r²SCAN predicts that Pa2MnCo5B2 (P4/mbm) has a density of 10.83 g/cm³, an energy above competing phases of 99 meV/atom, a cohesive energy of 5.47 eV/atom and a states at Fermi level of 0.64 per eV per atom.
HSE06+D3 predicts that Zn4Ga7O4N7HF (Pmn21) has a net moment of 0.00 μB per atom.